DFT results

* alpha-quartz O2Si, arsenic replacing silicon neighboring an oxygen-site vacancy, charge 0, spin 1/2, about C1 symmetry, nucleus: Si with 3 O at 1.62 to 1.63 Å, with the most spin: DD-PBE0 on HSE06 geometries (remark: the isotropic part lacks core polarization) A_iso(²⁹Si) -1029 MHz, silicon-29 dipolar hyperfine coupling constant (A∥ − A_iso)/2 -51.0 MHz
* 2×2 adatom structure of clean Si(111), reaction Si2H6(g) → Si2H5* + H* (dissociative adsorption; Si2H5 goes to the Si rest atom and H to the Si adatom) at an adatom and the nearest rest atom (bare Si and bare Si), 1.54 nm² supercell: RPBE//r2SCAN+rVV10 (remark: not checked against measurements) adsorption energy before reaction, E(adsorbed) − E(separated) 0.18 eV, E(product) − E(separated reactants) -1.30 eV
* gas-phase reaction Al(N(CH3)2)2(hfac) → Al(N(CH3)2)2 + hfac, hfac: hexafluoroacetylacetonate: PBE0-D3(BJ) (remark: not checked against measurements) reaction enthalpy at 298 K 554.8 kJ mol⁻¹, entropy change on reaction at a temperature of 298 K and a pressure of 1 bar 224 J/(mol K)
* C5H7O2* (acac) → CH3C(O)CHC(CH2)O* + H* on mixed Al/Ir-terminated IrAl(110), acac: acetylacetonate: harmonic transition-state theory on rev-vdW-DF2 (remark: this method missed its lab check on barriers) base-10 logarithm of the forward reaction rate constant in s⁻¹ at 200 °C 7.4, base-10 logarithm of the forward reaction rate constant in s⁻¹ at 300 °C 8.4, base-10 logarithm of the forward reaction rate constant in s⁻¹ at 400 °C 9.1, log10 of the backward rate constant in site⁻¹ s⁻¹ at 300 °C and unit coverages 3.8
* 4H-CSi, hafnium in an interstitial position, ground-state configuration along the migration path: DFT-HSE06 (remark: a rival form or path lies close; not checked against measurements) lowest of the three principal elastic dipole components, charge +4, Fermi level pinned to the VBM (positive = lattice dilation) 2.6 eV, P2 (principal elastic dipole components ordered P1 ≤ P2 ≤ P3, positive = expansive), q = +4, EF = E_VBM 38.2 eV, highest principal component of the elastic dipole tensor, P_max (charge state +4, Fermi level at the valence band maximum, positive for expansion of the host) 41.5 eV
* bare Ir(111) slab, Si atom (in Cl3Si; bonded to 3 Cl, and to Ir of the surface) of reacted Si2Cl6 (split into Cl2Si (on Ir), Cl3Si (on Ir) and Cl (on Ir)), at a coverage of 0.98/nm²: RPBE ΔSCF on r2SCAN+rVV10 geometries (remark: not checked against measurements; other products may be lower) work-function-corrected Si 2p3/2 BE shift (adsorbate-free surface Φ added) relative to Si bonded to 3 Cl and Si in gas-phase Si2Cl6 -2.29 eV
* hexagonal Al5Ba3 in P63/mmc, at the r2SCAN equilibrium geometry: r2SCAN+SOC + Boltzmann transport with a constant mean free path (remark: not checked against measurements) transverse orbital magnetoresistance Δρ/ρ at Bλ = 100 T nm (averaged over three axes) 3.3 %, transverse orbital magnetoresistance Δρ/ρ at Bλ = 1000 T nm (averaged over three axes) 53 %, longitudinal orbital magnetoresistance Δρ/ρ at Bℓ = 100 T nm, averaged over three axes 1.5 %, longitudinal orbital magnetoresistance Δρ/ρ at Bℓ = 1000 T nm, averaged over three axes 17 %
* (100) surface of β-ZrF4 with one ZrF4 unit added, ligand transfer F* + Al(CH3)3 → CH3* + AlF(CH3)2, which hands CH3 to the added Zr atom (originally bonded to 6 F), 1.54 nm² supercell: ωB97M-V//r2SCAN+rVV10 (remark: not checked against measurements; the product has a lower form) reaction energy at infinite separation of both reactants and products 0.89 eV, desorption energy (E_des) of the gas-phase product 2.47 eV
* the reaction OSiO* → SiO* + O* on Ru(10-15): harmonic transition-state theory on r2SCAN+rVV10//rev-vdW-DF2 (remark: the same calculation in rev-vdW-DF2 missed its lab check on barriers) base-10 logarithm of the forward reaction rate constant in s⁻¹ at 200 °C -0.9, base-10 logarithm of the forward reaction rate constant in s⁻¹ at 300 °C 1.6, base-10 logarithm of the forward reaction rate constant in s⁻¹ at 400 °C 3.3, log10 of the backward rate constant in site⁻¹ s⁻¹ at 300 °C and unit coverages -1.0
* (021) twin plane in monoclinic ZrO2: DFT-r2SCAN (remark: not checked against measurements; a lower structure may exist; may depend on the cell's size) γGB 1.441 J m-2, BFV (boundary free volume per unit area) 0.13 Å
* a-InGaZnO (In:Ga:Zn = 3:1:2), O atom (bonded to 1 In and 2 Ga at 1.85 to 2.06 Å), sample 3, generated by quenching, no defect introduced: r2SCAN with semicore states (remark: such values missed their lab check; a learned potential made the glass) C_Q(¹⁷O) 4.64 MHz
* polar orthorhombic (Pca21) Hf0.5Zr0.5O2 with Gd on 12.5% of the cation sites, Si on 6.25% of the cation sites and compensating vacancies on 3.12% of the O sites, stress-free, one quasi-random Hf13Zr13Gd4Si2O62 cell, uniform polarization reversal with oxygen crossing the cation planes, through Pbcm: r2SCAN+rVV10 (remark: a more distorted form of the stress-free polar phase is lower) mean displacement of the anion sublattice relative to the cation sublattice 0.786 Å, mean effective charge of an anion over its switching displacement -2.00 e
* ferroelectric orthorhombic (Pca2_1) Hf0.25Zr0.75O2 with 1.56% uncompensated oxygen vacancies (per O site), stress-free, Zr24Hf8O63 SQS supercell, one configuration: r2SCAN+rVV10 (remark: not checked against measurements) average clamped static dielectric constant 24.0, mean electronic dielectric constant 5.19, κ along the long axis a (static, fixed strain) 20.9, b-axis static k value at fixed strain 25.7, static dielectric constant along the polar c axis at fixed strain 25.3
* monoclinic HfO2 in P21/c, titanium in an interstitial position, charge +1, spin 1/2, about Ci symmetry, nucleus: Hf with 7 O at 2.05 to 2.24 Å, 2.96 Å from the atom with the most spin, mean of 2 alike: DFT-HSE06 (remark: hardly checked against measurements for such a metal; the isotropic part lacks core polarization) A_iso(¹⁷⁷Hf) -7.40 MHz, b(¹⁷⁷Hf) in A∥ = a + 2b 1.23 MHz
* aqueous-phase scission of the silicon–nitrogen bond in Si(NH2)3-N(CH3)2 (a molecular model for SiCN) by the F⁻ ion, with 3 extra explicit water molecules and 1 M etchant, via an associative route: ωB97M-V/C-PCM//B3LYP-D4 (remark: this method missed its lab check) reactant-complex free energy at 25 °C, referenced to the free reactants 38.9 kJ mol⁻¹, ΔG of TS1 for Si-F bond formation at 25 °C with respect to the separate reactants 76.8 kJ mol⁻¹, ΔG of the first intermediate (adduct) vs. separated reactants at 25 °C 60.0 kJ mol⁻¹, ΔG of the second intermediate vs. separated reactants (adduct, 25 °C) 42.4 kJ mol⁻¹, ΔG(TS3, Si–N cleavage) vs. separated reactants at 25 °C 58.0 kJ mol⁻¹, relative Gibbs energy of the post-reaction complex (25 °C, separated reactants as zero) 2.0 kJ mol⁻¹
* GeCl3⁻ + NH2 channel of dissociative attachment to GeCl3(NH2) in the gas phase: CCSD(T)//ωB97X-D3(BJ) (remark: not checked against measurements) thermodynamic energy threshold E_thr at 0 K -0.19 eV
* α-Al2O3 in R-3c, iridium replacing aluminum, spin magnetic moments of 0 and 1 μB in charge states 0 and -1, respectively: DFT-HSE06 (remark: the carrier changes its orbital on the way; such barriers missed their lab check, and real ones can be far lower) non-radiative electron-capture barrier by Marcus theory, starting from charge state 0 0.00 eV
* gas-phase reaction ZnMe2(NCMe) → ZnMe2 + MeCN, NCMe: acetonitrile: CCSD(T)//PBE0-D3(BJ) (remark: not checked against measurements; a ligand is only loosely held) bond dissociation enthalpy at 298 K 15.0 kJ mol⁻¹
* Mo(110) (clean surface), reaction [C2H5O]* + Mo(PhEt)2 → [C2H5O]Mo(PhEt)* + PhEt (Mo(PhEt)2 = bis(ethylbenzene)molybdenum) at a full inhibitor layer of ethanol (bound by EtOH → C2H5O* + ½ H2; 5.9 per nm²), less one molecule per cell,, cell footprint 1.54 nm², gas pressure set to 10 Pa: transition-state theory on r2SCAN+rVV10 (remark: not checked against measurements; from a constrained structure, not a true saddle; the reference layer relaxed to a lower form; with estimated vibrations) log₁₀ of the Arrhenius prefactor for the surface reaction starting from the adsorbed state, in s⁻¹, at 250 °C 12.5, log10 of the rate constant from the adsorbed state in s⁻¹ at 250 °C -12.4
* wurtzite-structure AlN with 25% of its cation sites occupied by Y, unstressed single-domain crystal, disorder represented by a single Al36Y12N48 quasirandom cell: DFT-PBEsol (remark: not checked against measurements) second-order elastic constant C11 271 GPa, second-order elastic constant C12 132 GPa, second-order elastic constant C13 117 GPa, second-order elastic constant C33 240 GPa, second-order elastic constant C44 81 GPa
* SiH3OCH(CH3)2* → CH3CH(CH3)O* + SiH3* on the Si-terminated C49-TiSi2(021) surface (a < c < b): harmonic transition-state theory on RPBE//rev-vdW-DF2 (remark: DFT didn't follow the whole path) log10 of the backward rate constant in site⁻¹ s⁻¹ at 300 °C and unit coverages -4.3, log10 of the reactive sticking coefficient at 300 °C -16.2
* otherwise H-covered Si(001)-2×1, reaction SnH3* + H* → SnH2* + H2(g) (elimination from an adsorbed fragment; the group's H leaves with the other site's H) at the two atoms of one dimer (Ge-SnH3 and Ge-H), 2.36 nm² cell: HSE06-D3(BJ)//r2SCAN+rVV10 with a ωB97M-V cluster correction (remark: not checked against measurements) Ea 1.90 eV
* cubic Ta in Im-3m, isolated 0.66 nm thick (100) slab, number of atomic layers: 4, T: 300 K, transport axis: [011]: DFT-r2SCAN (remark: not checked against measurements) ballistic conductance per unit width 5.78 G₀/nm, G_ballistic/A 0.677 ×10¹⁵ S/m², ratio of ballistic conductance per cross-sectional area to that of the bulk 0.398, CRTA conductivity divided by the bulk value at identical τ 0.259
* the gas-phase dissociative electron attachment e⁻ + CS → C⁻ + S: CCSD(T)//ωB97X-D3(BJ) (remark: not checked against measurements) thermodynamic energy threshold E_thr at 0 K 6.00 eV